With PET-OMAD-S (machine-learned potential), we obtain for GaAl7As8 (space group C2/m) (-0.75% uniaxial strain along [100]) a volume of 18.1 A^3/atom.